First-principles data

When the band of the Si-O stretch of O bonded to Hf and Si (mixed with the Hf-O stretch of O bonded to Hf and Si; one mode per cell) at the reacting site before the step O-HfBr3* + H2O → O-HfBr2(OH)* + HBr (earlier: HfBr4 binds at O-H and loses Br as HBr) on hydroxylated α-cristobalite SiO2(101) (single silanols, 4.9 OH/nm²) (1.6 nm² surface cell) is calculated with rev-vdW-DF2, the mean length of the stretching bonds is 1.632 Å.